First-principles data

Q: What does HSE06 on r2SCAN+rVV10 geometries give for Mg/O co-substituted wurtzite Al0.67Sc0.33N (4.17% of cation sites Mg, 4.17% of anion sites O) (stress-free, one Al30Sc16Mg2N46O2 SQS, homogeneous ferroelectric reversal along the path through the layered-hexagonal nonpolar reference)?
A: The calculated bandgap (at the transition state) is 3.00 eV.

Q: What does one-shot HSE06 on r2SCAN+rVV10 orbitals and geometries give for a free-standing (110) film of 6 cation layers cut from tetragonal (P42/nmc) HfO2 (indexed on a 3.6 × 3.6 × 5.2 Å cell, with 2 HF taken up on each face per 26 Å² cell) (remark: this method missed its lab check; it may have no barrier to the lower form; sensitive to the arrangement of H; only metastable; the k-mesh can miss a band edge)?
A: The IP (bulk VBM, average of both sides) is 8.19 eV.

Q: What does r2SCAN+rVV10 give for tricarbonyl(1,3-cyclohexadiene)ruthenium adsorbed on amorphous SiO2 with 4.1 F per nm² (coverage 0.69 per nm², intact) (remark: one small patch, and a learned potential made the glass; the surface is metastable, as it has a lower form)?
A: The d_min(H_ads···F_surf), nonbonded is 2.25 angstrom and the largest change in Ru-C bond length on adsorption is 0.016 angstrom.

Task: estimate the ωB97M-V//ωB97X-D3(BJ) result for the gas-phase dissociation MnMe2⁺ → MnMe⁺ + CH3 (remark: not checked against measurements).
Answer: D(0 K) 1.65 eV